DFT results

compound; case; theory; remark; result
wurtzite AlN with Sc on 25% of the cation sites; (0001) film at -3% biaxial strain, one quasi-random Al36Sc12N48 cell, uniform polarization reversal through the layered hexagonal structure; GGA-PBEsol; not checked against measurements; "barrier height for polarization switching 482.7 meV per formula unit; energy offset of the reversed-polarization state from the starting state, without dopant migration 3.3 meV per formula unit"
Sc/Nb co-substituted Pca2₁ ZrO2 (Sc on 12.5% of cation sites, Nb on 12.5% of cation sites); 0 GPa, one Zr24Sc4Nb4O64 quasirandom supercell, lowest of the unconstrained ferroelectric switching paths found, 32 formula units; GGA-PBEsol; not checked against measurements; barrier height for polarization switching 35.2 meV per formula unit
gadolinium-doped Hf0.5Zr0.5O2 in the polar Pca2_1 phase, Gd on 6.25% of cation sites with compensating V_O on 1.56% of O sites; (001) film with εxx = εyy = +1% in the film plane, one Hf15Zr15Gd2O63 SQS supercell, homogeneous reversal via space group Pbcm, O atoms traversing the cation planes; r²SCAN; not checked against measurements; "barrier height for polarization switching 161.4 meV per formula unit; energy offset of the reversed-polarization state from the starting state, without dopant migration 4.7 meV per formula unit; spontaneous polarization Ps (half the switched charge along c) 69.0 μC/cm2"
polar orthorhombic (Pca21) Hf0.5Zr0.5O2 with Mg on 3.12% of the cation sites and compensating vacancies on 1.56% of the O sites; (001) film at -1% biaxial strain, one quasi-random Zr16Hf15MgO63 cell, uniform polarization reversal with oxygen crossing the cation planes, through Pbcm; GGA-PBEsol; not checked against measurements; "barrier height for polarization switching 143.1 meV per formula unit; energy offset of the reversed-polarization state from the starting state, without dopant migration 0.5 meV per formula unit; spontaneous polarization Ps (half the switched charge along c) 65.4 μC/cm2"
scandium-doped ZrO2 in the polar Pca2_1 phase, Sc on 6.25% of cation sites with compensating V_O on 1.56% of O sites; (001) thin film, +2% epitaxial strain, one Zr30Sc2O63 SQS supercell, lowest unconstrained path found for ferroelectric switching of 32 f.u.; r²SCAN; "not checked against measurements; the path passes a structure below both polar states"; barrier height for polarization switching 10.0 meV per formula unit
polar orthorhombic (Pca21) Hf0.5Zr0.5O2 with Y on 6.25% of the cation sites and compensating vacancies on 1.56% of the O sites; (111) film at +1% biaxial strain, one quasi-random Hf15Zr15Y2O63 cell, uniform polarization reversal with the polar and spacer layers swapping roles; r²SCAN; not checked against measurements; "barrier height for polarization switching 39.4 meV per formula unit; energy offset of the reversed-polarization state from the starting state, without dopant migration 12.1 meV per formula unit; spontaneous polarization Ps (half the switched charge along c) 44.0 μC/cm2"
polar orthorhombic (Pca21) Hf0.5Zr0.5O2 with Gd on 12.5% of the cation sites and Ta on 12.5% of the cation sites; stress-free, one quasi-random Hf12Zr12Gd4Ta4O64 cell, uniform polarization reversal with oxygen crossing the cation planes, through Pbcm; r²SCAN; not checked against measurements; "barrier height for polarization switching 138.6 meV per formula unit; energy offset of the reversed-polarization state from the starting state, without dopant migration 0.4 meV per formula unit; spontaneous polarization Ps (half the switched charge along c) 68.9 μC/cm2"
wz-Al0.75Sc0.25N with a cation-site In concentration of 2.08%; 0 GPa, one Al35Sc12InN48 quasirandom supercell, spatially uniform +P to −P switching through P6_3/mmc; GGA-PBEsol; not checked against measurements; "barrier height for polarization switching 96.0 meV per formula unit; energy offset of the reversed-polarization state from the starting state, without dopant migration 6.2 meV per formula unit; spontaneous polarization Ps (half the switched charge along c) 116.5 μC/cm2"
Sn-doped polar orthorhombic Hf0.5Zr0.5O2 (Pca2₁) with Sn on 12.5% of cation sites; 0 GPa, one Hf14Zr14Sn4O64 quasirandom supercell, lowest of the unconstrained ferroelectric switching paths found, 32 formula units; r²SCAN; "not checked against measurements; the saddle is unconfirmed"; barrier height for polarization switching 23.3 meV per formula unit
polar orthorhombic (Pca21) HfO2 with Sn on 3.12% of the cation sites and uncompensated vacancies on 3.12% of the O sites; stress-free, one quasi-random Hf31SnO62 cell, uniform polarization reversal with the polar and spacer layers swapping roles; HSE06 on r2SCAN+rVV10 geometries; "not checked against measurements; may be too low, as this method's own top may lie elsewhere; another path to the same state is lower"; barrier height for polarization switching 46.3 meV per formula unit
Ca-substituted polar orthorhombic Hf0.5Zr0.5O2 with Ca on 3.12% of cation sites, having compensating vacancies on 1.56% and uncompensated vacancies on 1.56% of its O sites; zero external stress, single Zr16Hf15CaO62 SQS cell, concerted ferroelectric switching by O migration across the cation layers via Pbcm; r2SCAN+rVV10; not checked against measurements; "barrier height for polarization switching 148.6 meV per formula unit; energy offset of the reversed-polarization state from the starting state, without dopant migration 9.2 meV per formula unit; spontaneous polarization Ps (half the switched charge along c) 66.5 μC/cm2"
Pca2₁ HfO2:N (3.12% anion-site substitution, 1.56% of O sites vacant for charge compensation); lowest unconstrained ferroelectric switching pathway identified for 32 f.u., Hf32O61N2 supercell, zero external stress; LDA; not checked against measurements; barrier height for polarization switching 51.9 meV per formula unit
HfO2:Si in the polar orthorhombic phase at 12.5% cation substitution, the dopants filling adjacent (100) cation planes in turn; uniform switching with interconversion of polar and spacer layers, Hf28Si4O64 supercell, no external stress; GGA-PBEsol; not checked against measurements; "barrier height for polarization switching 51.7 meV per formula unit; energy offset of the reversed-polarization state from the starting state, without dopant migration 21.3 meV per formula unit; spontaneous polarization Ps (half the switched charge along c) 37.3 μC/cm2"
scandium-doped Hf0.5Zr0.5O2 in the polar Pca2_1 phase, Sc on 6.25% of cation sites with compensating V_O on 1.56% of O sites; (111)-oriented film at -2% epitaxial strain, biaxial, one Hf15Zr15Sc2O63 special quasirandom structure, uniform switching through the t-phase; HSE06 on r2SCAN+rVV10 geometries; not checked against measurements; barrier height for polarization switching 28.7 meV per formula unit
polar orthorhombic ZrO2 whose cation sites are 3.12% La and 3.12% Y, with 1.56% of the O sites vacant to compensate; no applied stress, one quasirandom Zr30LaYO63 supercell, single-domain homogeneous reversal by way of the T phase (P4_2/nmc); r²SCAN; not checked against measurements; "barrier height for polarization switching 35.8 meV per formula unit; energy offset of the reversed-polarization state from the starting state, without dopant migration 25.1 meV per formula unit; spontaneous polarization Ps (half the switched charge along c) 45.6 μC/cm2"
yttrium-doped HfO2 in the polar Pca2_1 phase, Y on 12.5% of cation sites with compensating V_O on 3.12% of O sites; zero external stress, single Hf28Y4O62 SQS cell, concerted ferroelectric switching by O migration across the cation layers via Pbcm; r²SCAN; not checked against measurements; "barrier height for polarization switching 190.0 meV per formula unit; energy offset of the reversed-polarization state from the starting state, without dopant migration 22.4 meV per formula unit; spontaneous polarization Ps (half the switched charge along c) 70.5 μC/cm2"
wz-AlN with a cation-site B concentration of 4.17%; (0001) thin film, in-plane biaxial strain 0%, one Al46B2N48 quasirandom supercell, homogeneous ferroelectric switching along the path through the planar h-BN-like configuration; HSE06 on r2SCAN+rVV10 geometries; not checked against measurements; barrier height for polarization switching 422.1 meV per formula unit
polar Pca2₁ orthorhombic HfO2; (101) thin film, +1% biaxial misfit strain, collective polarization reversal with the roles of the polar and spacer layers interchanged; LDA; not checked against measurements; "barrier height for polarization switching 111.9 meV per formula unit; spontaneous polarization Ps (half the switched charge along c) 54.6 μC/cm2"
polar orthorhombic ZrO2 (space group Pca2_1) with 6.25% of the cations replaced by Sc and 3.12% of the anions replaced by F; 0 GPa, one Zr30Sc2O62F2 quasirandom supercell, lowest of the unconstrained ferroelectric switching paths found, 32 formula units; r²SCAN; not checked against measurements; barrier height for polarization switching 49.7 meV per formula unit
calcium-doped Hf0.5Zr0.5O2 in the polar Pca2_1 phase, Ca on 3.12% of cation sites with compensating V_O on 1.56% of O sites; (001)-oriented film at -1% epitaxial strain, biaxial, one Zr16Hf15CaO63 special quasirandom structure, uniform switching through the t-phase; HSE06 on r2SCAN+rVV10 geometries; not checked against measurements; barrier height for polarization switching 47.4 meV per formula unit
wz-Al0.67Sc0.33N with a cation-site B concentration of 12.5%; 0 GPa, one Al26Sc16B6N48 quasirandom supercell, lowest of the unconstrained ferroelectric switching paths found, 48 formula units; r²SCAN; not checked against measurements; barrier height for polarization switching 63.0 meV per formula unit
Gd/Nb co-substituted Pca2₁ HfO2 (Gd on 6.25% of cation sites, Nb on 6.25% of cation sites); zero external stress, single Hf28Gd2Nb2O64 SQS cell, concerted ferroelectric switching by O migration across the cation layers via Pbcm; r²SCAN; not checked against measurements; "barrier height for polarization switching 165.7 meV per formula unit; energy offset of the reversed-polarization state from the starting state, without dopant migration 1.6 meV per formula unit; spontaneous polarization Ps (half the switched charge along c) 69.0 μC/cm2"
polar orthorhombic Hf0.5Zr0.5O2 containing Ge on 6.25% of cation sites and uncompensated V_O on 3.12% of O sites; all stresses relaxed to zero, one SQS model Hf15Zr15Ge2O62, homogeneous (not domain-wall) switching with polar and spacer layers swapped; HSE06 on r2SCAN+rVV10 geometries; not checked against measurements; barrier height for polarization switching 58.2 meV per formula unit
substoichiometric polar Pca2_1 Hf0.75Zr0.25O2 with uncompensated oxygen vacancies occupying 4.69% of the O sublattice; zero external stress, single Hf24Zr8O61 SQS cell, concerted ferroelectric switching by O migration across the cation layers via Pbcm; r2SCAN+rVV10; not checked against measurements; "barrier height for polarization switching 134.9 meV per formula unit; energy offset of the reversed-polarization state from the starting state, without dopant migration 10.7 meV per formula unit; spontaneous polarization Ps (half the switched charge along c) 65.9 μC/cm2"
Ce-doped polar orthorhombic ZrO2 (Pca2₁) with Ce on 6.25% of cation sites; (001) film with εxx = εyy = 0% in the film plane, one Zr30Ce2O64 SQS supercell, homogeneous reversal via space group Pbcm, O atoms traversing the cation planes; LDA; not checked against measurements; "barrier height for polarization switching 134.2 meV per formula unit; energy offset of the reversed-polarization state from the starting state, without dopant migration -0.2 meV per formula unit; spontaneous polarization Ps (half the switched charge along c) 68.5 μC/cm2"
Gd/Nb co-substituted Pca2₁ HfO2 (Gd on 3.12% of cation sites, Nb on 3.12% of cation sites); 0 GPa, one Hf30GdNbO64 quasirandom supercell, lowest of the unconstrained ferroelectric switching paths found, 32 formula units; GGA-PBEsol; not checked against measurements; barrier height for polarization switching 57.1 meV per formula unit
polar o-phase ZrO2 with Ce on 12.5% of cation sites, the dopants occupying neighbouring cation planes one after another, perpendicular to the Pca2_1 c axis; uniform switching with interconversion of polar and spacer layers, Zr28Ce4O64 supercell, no external stress; r2SCAN+rVV10; not checked against measurements; "barrier height for polarization switching 16.9 meV per formula unit; energy offset of the reversed-polarization state from the starting state, without dopant migration 0.0 meV per formula unit; spontaneous polarization Ps (half the switched charge along c) 46.9 μC/cm2"
substoichiometric polar Pca2_1 HfO2 with uncompensated oxygen vacancies occupying 3.12% of the O sublattice; (001) film at 0% biaxial strain, Hf32O62 cell, uniform polarization reversal with the polar and spacer layers swapping roles; HSE06 on r2SCAN+rVV10 geometries; not checked against measurements; barrier height for polarization switching 77.5 meV per formula unit
magnesium-doped ZrO2 in the polar Pca2_1 phase, Mg on 3.12% of cation sites with compensating V_O on 1.56% of O sites; no applied stress, one quasirandom Zr31MgO63 supercell, single-domain homogeneous reversal by way of the T phase (P4_2/nmc); r2SCAN+rVV10; not checked against measurements; "barrier height for polarization switching 30.8 meV per formula unit; energy offset of the reversed-polarization state from the starting state, without dopant migration 8.0 meV per formula unit; spontaneous polarization Ps (half the switched charge along c) 49.3 μC/cm2"
samarium-doped ZrO2 in the polar Pca2_1 phase, Sm on 6.25% of cation sites with compensating V_O on 1.56% of O sites; no applied stress, one quasirandom Zr30Sm2O63 supercell, single-domain homogeneous reversal by way of the T phase (P4_2/nmc); HSE06 on r2SCAN+rVV10 geometries; not checked against measurements; barrier height for polarization switching 34.9 meV per formula unit
cobalt-doped ZrO2 in the polar Pca2_1 phase, Co on 6.25% of cation sites with compensating V_O on 3.12% of O sites; 0 GPa, one Zr30Co2O62 quasirandom supercell, lowest of the unconstrained ferroelectric switching paths found, 32 formula units; GGA-PBEsol; "not checked against measurements; its saddle is one of uniform reversal"; barrier height for polarization switching 19.7 meV per formula unit
polar orthorhombic (Pca21) HfO2 with Ca on 3.12% of the cation sites and compensating vacancies on 1.56% of the O sites; (001) film at -2% biaxial strain, one quasi-random Hf31CaO63 cell, uniform polarization reversal with oxygen crossing the cation planes, through Pbcm; HSE06 on r2SCAN+rVV10 geometries; not checked against measurements; barrier height for polarization switching 166.1 meV per formula unit